DFT results

| compound | symmetry | case | functional | E_surf [J/m^2] |
|---|---|---|---|---|
| CsAgHfTe3 (1 0 0) | P21/m | - | r2SCAN+rVV10 | 0.40 |
| SrSn2Se5 (1 3 1) | Cmcm | - | r2SCAN+rVV10 | 0.49 |
| W3CoB3 (1 3 0) | Cmcm | no spin | r2SCAN meta-GGA | 3.15 |
| Zr3TlC2S2 | R-3m | (0001) surface | r2SCAN meta-GGA | 0.12 |